Crystal	Symmetry	System	Theory	Remark	Result
Mg4La6GaSn	Cmmm	2 + 2 superlattice	SevenNet-l3i5 (machine-learned potential)	-	formation energy from the elements -0.34 eV atom⁻¹
Cu6TiIn	P21/m	2 + 2 superlattice	r²SCAN	-	formation energy from the elements -0.05 eV atom⁻¹
Nb1 O8 Ta1 Y2	P2/c	2 + 2 superlattice	r²SCAN	-	formation energy from the elements -3.56 eV atom⁻¹
Au3 Mo2 Pd3	Pmmn	2 + 2 superlattice	GGA-PBEsol	-	volumetric mass density 14.80 g/cm^3; ⟨dNN⟩ 2.729 Å; cell parameter a 3.937 Å; cell length b 7.963 Å; c-axis length 7.891 Å; mean bond length at the Au site for 12-fold coordination 2.829 Å
B11 TiAu	-	-	r2SCAN+rVV10	doubtful: it includes the strain energy of another functional's geometry	formation energy from the elements -0.48 eV atom⁻¹
Ge1 Hf1 Ti1	P4/nmm	-	rSCAN	-	DOS within ~0.4 eV of EF 0.729 states/eV per atom
Al1 Ca4 Zn2	R-3m	-	r²SCAN	-	cell parameter a 5.164 Å; c-axis length 25.36 Å; volumetric mass density 2.705 g/cm^3; ⟨dNN⟩ 3.143 Å; mean bond length at the Ca site for 7-fold coordination 3.240 Å
Hf4 Rh3 Ru1	Amm2	-	HSE	-	theoretical band gap 0.00 eV